Simulation summary

Q: What does HSE06 hybrid DFT give for monoclinic Ca2SnTe2Se (C2/m, #12)?
A: The E_mix (ref. Ca2SnTe3 and Ca2SnSe3, both P-3m1) is 32.75 meV per atom.